Simulation summary

Crystal & Space group & Theory & Remark & Magnetic moment per atom [μB/atom] \\
\hline
CuSCN & P63mc & r²SCAN & - & 0.00 \\
CaGa2O4 & P21/c & r²SCAN & - & 0.00 \\
Hf5NbC5 & C2/m, #12 & r²SCAN & - & 0.00 \\
TiSiO2F4 & Cmme, #67 & HSE06 & - & 0.00 \\
Mg2SnTe3 & P6_3/mmc, #194 & r2SCAN+rVV10 & - & 0.00 \\
Ca3Fe2Te2O12 & I4_1/acd, #142 & r²SCAN & - & 0.00 \\
PdRuF6 & R-3 & r²SCAN & the magnetic order is undecided & 0.00 \\
Fe21Ge4BAs3 & P-3m1 & r²SCAN & - & 1.93 \\
NiInAlBr6 & P2_1/m, #11 & r²SCAN & the magnetic order is undecided & 0.22 \\
CaBeSi2C3 & P63/mmc & r²SCAN & - & 0.00 \\
bixbyite In2O3 & Ia-3 & r2SCAN+U & - & 0.00 \\
CaY2Be2P4ON10 & Cmm2, #35 & r²SCAN & - & 0.00 \\